{"formula": "tetragonal H", "sg": "I4/mmm", "xc": "PET-MAD-S 1.6+D3(BJ) (machine-learned potential)", "average volume per atom [Å^3/atom]": 13.7}
{"formula": "trigonal scandium indium nitride (Sc5InN6)", "sg": "P-3m1", "xc": "r2SCAN", "K0 [GPa]": 209}
{"formula": "rhombohedral BaMnC2O6", "sg": "R-3c", "xc": "PBE+U", "formation energy from the elements [eV atom⁻¹]": -2.35}
{"formula": "tetragonal Ga4PBiSb2", "sg": "I-4", "xc": "PET-OMat-S (machine-learned potential)", "K0 [GPa]": 46}